DFT results

DFT-r2SCAN run on In5S7 [C2/m] finished: bulk modulus B0 = 44 GPa